We ran HSE06 on Al4TiO8 (C2/m) and found that its calculated density is 3.578 g cm⁻³, its avg. NN distance rNN is 1.804 Å, its length of lattice vector a is 11.72 Å, its lattice parameter b is 2.931 Å, its lattice constant c is 9.225 Å and its angle β between the conventional lattice vectors a and c is 123.8 degrees.
We ran PBEsol on Sn5Ge4Si (I-4, No. 82) and found that its formation energy is 0.05 eV per atom.
We ran LDA on TiAg2 (P4/nmm, No. 129) and found that its second-order elastic constant C44 is 65.67 GPa, its Poisson's ratio (Voigt–Reuss–Hill average) is 0.381, its longitudinal sound speed in the polycrystalline material is 4.513 km/s, its shear sound speed (polycrystalline) is 1.977 km/s and its elastic Debye temperature θD is 263.8 K.
We ran PBEsol on SrGeBr (R-3m, No. 166) (remark: doubtful: it relaxed to a cell whose proportions differ from the given one's by over 8%) and found that its second-order elastic constant C11 is 43.29 GPa, its second-order elastic constant C12 is 17.28 GPa, its second-order elastic constant C13 is -0.34 GPa, its second-order elastic constant C33 is -1.31 GPa and its second-order elastic constant C44 is -0.04 GPa.
We ran r2SCAN on zinc-blende boron phosphide (-2% uniaxial strain along [110]) and found that its E_strained − E_unstrained is 6.219 meV/atom and its tension-positive uniaxial stress is -8.532 GPa.
We ran r²SCAN-L on Ba3Fe2PbS9 (P-3m1, No. 164) and found that its electronic density of states near the Fermi level (within about 0.4 eV) is 0.596 states/eV per atom, its spin polarization around the Fermi energy is -28.09 % and its largest atomic spin magnetic moment is 2.593 Bohr magnetons.
We ran SevenNet-0 (machine-learned potential) on Ti3Si3Mo2Ru4 (I4/mmm, No. 139) and found that its shear sound speed (polycrystalline) is 2.508 km/s and its elastic Debye temperature θD is 350.9 K.
We ran r2SCAN on AgTeO (P1, No. 1) (-3% biaxial strain in the (001) plane) and found that its mean atomic volume is 20.1 Å³ per atom.
We ran MACE-MPA-0 (machine-learned potential) on Rb2K2OBr2 (I4/mmm, No. 139) and found that its second-order elastic constant C44 is 5.15 GPa, its Poisson's ratio (Voigt–Reuss–Hill average) is 0.279, its longitudinal sound speed in the polycrystalline material is 2.903 km/s, its shear sound speed (polycrystalline) is 1.607 km/s and its elastic Debye temperature θD is 163.8 K.
We ran GW (G0W0 from r²SCAN) on MgVAsO2F8 (Cm, No. 8) (on the lattice of MgNbVO2F8) and found that its computed band gap is 6.27 eV.
We ran PBEsol on TaW2Ru (Pm, No. 6) (remark: without LO-TO splitting) and found that its highest optical phonon frequency at Γ is 216 cm^-1.
When SrBi2O4 (C2/m, No. 12) is calculated with PBEsol, the computed band gap is 1.64 eV.